crystal, space group, case, theory, remark, magnetization M [μB/atom]
TiN, P-6m2, on the lattice of MoN, r2SCAN+SOC, -, 0.42
TiCoGe, P-62m, -, r2SCAN, doubtful: it relaxed to a cell whose proportions differ from the given one's by over 8%, 0.53
Cs3RhO4, I4/mmm, -, vdW-DF2, -, 0.25
La3Cr2N6, I4/mmm, spins ferromagnetic, r2SCAN+rVV10, -, 0.26